Calculated properties

monoclinic Co6Cu (C2/m, monoclinic)
functional: DFT-PBEsol
remark: without LO-TO splitting
top zone-centre optical mode: 290 1/cm

Bi2Ge2O7 (C2/m)
functional: DFT-PBEsol
remark: without LO-TO splitting
top zone-centre optical mode: 888 1/cm

tetragonal Ba2ScO4 (I4/mmm, tetragonal)
functional: MACE-MPA-0 (machine-learned potential)
remark: without LO-TO splitting
top zone-centre optical mode: 421 1/cm

trigonal Hf2ZrC2N (P-3m1, trigonal)
functional: PET-OMat-S (machine-learned potential)
remark: without LO-TO splitting
top zone-centre optical mode: 633 1/cm

TiSiO4 (P-421m)
functional: DFT-PBEsol
remark: without LO-TO splitting
top zone-centre optical mode: 857 1/cm

trigonal NiSiP2 (P3m1, trigonal)
functional: PET-OMat-S (machine-learned potential)
remark: without LO-TO splitting
top zone-centre optical mode: 523 1/cm

cubic Ni2B (Fm-3m, cubic)
functional: DFT-PBEsol
remark: without LO-TO splitting
top zone-centre optical mode: 526 1/cm

monoclinic Pb3S2Br2 (C2/m, monoclinic)
functional: MACE-MPA-0 (machine-learned potential)
remark: without LO-TO splitting
top zone-centre optical mode: 209 1/cm

tetragonal HfZr2Zn3 (P4/mmm, tetragonal)
functional: PET-OMat-S (machine-learned potential)
remark: without LO-TO splitting
top zone-centre optical mode: 190 1/cm

rhombohedral SrAg2Zn (R3m, rhombohedral)
functional: DFT-PBEsol
remark: without LO-TO splitting
top zone-centre optical mode: 173 1/cm

tetragonal Hf2RuZn (P4/mmm, tetragonal)
functional: DFT-PBEsol
remark: without LO-TO splitting
top zone-centre optical mode: 178 1/cm

V4Ni2P3 (Amm2)
functional: DFT-r2SCAN
remark: without LO-TO splitting
top zone-centre optical mode: 452 1/cm

monoclinic Nb3Al8 (C2/m, monoclinic)
functional: PET-OMAD-S (machine-learned potential)
remark: without LO-TO splitting
top zone-centre optical mode: 350 1/cm

tetragonal Co2PdAl3 (P4/mmm, tetragonal)
functional: SevenNet-l3i5 (machine-learned potential)
remark: without LO-TO splitting
top zone-centre optical mode: 341 1/cm

tetragonal Sc4ZrAg5 (P4/mmm, tetragonal)
functional: PET-OMat-S (machine-learned potential)
remark: without LO-TO splitting
top zone-centre optical mode: 197 1/cm

rhombohedral KAgF6 (R-3m, rhombohedral)
functional: DFT-PBEsol
remark: without LO-TO splitting
top zone-centre optical mode: 619 1/cm